Simulation summary

1. CsAsOF₄ (space group P2₁/c): DFT (r2SCAN) Cs RMS displacement per axis at 0 K 0.050 Å, As RMS displacement per axis at 0 K 0.043 Å, O RMS displacement per axis at 0 K 0.061 Å, F RMS displacement per axis at 0 K 0.072 Å
2. Ca₂CdAs₂ (space group Cmc2₁): r2SCAN+rVV10 Ca RMS displacement per axis at 0 K 0.055 Å, Cd RMS displacement per axis at 0 K 0.042 Å, As RMS displacement per axis at 0 K 0.044 Å
3. D88 pentatitanium trisilicide: DFT (r2SCAN) Ti RMS displacement per axis at 0 K 0.041 Å, Si RMS displacement per axis at 0 K 0.047 Å
4. columbite-type NiV2O6 (space group Pbcn): r2SCAN+U Ni RMS displacement per axis at 0 K 0.039 Å, V RMS displacement per axis at 0 K 0.037 Å, O RMS displacement per axis at 0 K 0.053 Å
5. LaAcO₂Te (space group I4mm): DFT (r2SCAN) La RMS displacement per axis at 0 K 0.034 Å, Ac RMS displacement per axis at 0 K 0.030 Å, O RMS displacement per axis at 0 K 0.058 Å, Te RMS displacement per axis at 0 K 0.041 Å
6. Ba₂InSbO (space group P2₁/m): r2SCAN+rVV10 Ba RMS displacement per axis at 0 K 0.041 Å, In RMS displacement per axis at 0 K 0.042 Å, Sb RMS displacement per axis at 0 K 0.042 Å, O RMS displacement per axis at 0 K 0.064 Å
7. zirconium dodecaboride (space group Fm3̄m): DFT (r2SCAN) Zr RMS displacement per axis at 0 K 0.038 Å, B RMS displacement per axis at 0 K 0.053 Å
8. TiVO₃ (space group R3̄): r2SCAN+U Ti RMS displacement per axis at 0 K 0.039 Å, V RMS displacement per axis at 0 K 0.038 Å, O RMS displacement per axis at 0 K 0.053 Å
9. rutile rhodium(IV) oxide: DFT (r2SCAN) Rh RMS displacement per axis at 0 K 0.027 Å, O RMS displacement per axis at 0 K 0.050 Å
10. Hf₂AlN MAX phase: DFT (r2SCAN) Hf RMS displacement per axis at 0 K 0.027 Å, Al RMS displacement per axis at 0 K 0.055 Å, N RMS displacement per axis at 0 K 0.050 Å
11. CuAu-I-type MnPd: DFT (r2SCAN) Mn RMS displacement per axis at 0 K 0.043 Å, Pd RMS displacement per axis at 0 K 0.035 Å
12. alpha-copper(II) orthovanadate: DFT (r2SCAN) Cu RMS displacement per axis at 0 K 0.046 Å, V RMS displacement per axis at 0 K 0.039 Å, O RMS displacement per axis at 0 K 0.061 Å